First-principles data

DFT (PBE) gives NbMoTe₃ (#11) (fixed NbMoSe₃ cell) an average nearest-neighbor distance of 2.636 angstrom and an average first-shell bond length around the Te site of 2.702 angstrom. DFT (PBEsol) gives AlGe₂TaO₆ (#225) (fixed ScGe₂TaO₆ cell) an average nearest-neighbor distance of 2.143 angstrom and a mean Al-site bond distance (CN = 6) of 1.968 angstrom. r²SCAN+D3(BJ) gives Pt4SSe4Te3 (Pm) (+3.6% shear strain between [010] and [001]) an average nearest-neighbor distance of 2.538 angstrom, a minimum distance from Pt to its nearest neighbors of 2.459 angstrom and a longest Pt–neighbour distance in the first coordination sphere of 2.657 angstrom. DFT-LDA gives Ti₂Ag (#139) (fixed Zr₂Ag cell) an average nearest-neighbor distance of 2.943 angstrom and a mean Ti-site bond distance (CN = 12) of 3.039 angstrom.